Within PBE0-D3(BJ), the gas-phase reaction RhH(PF3)4 → Rh(PF3)4 + H is found to have a R(Rh-H_LG) in the reactant, LG = leaving group of 1.593 Å, an overall Wiberg-Mayer bond order between the leaving ligand and the rest of the complex of 0.52, a compliance-based force constant of the bond that breaks of 243 N/m, a total Bader charge of the departing ligand in the reactant complex of -0.11 e and an electronic bond dissociation energy without fragment relaxation of 330 kJ/mol.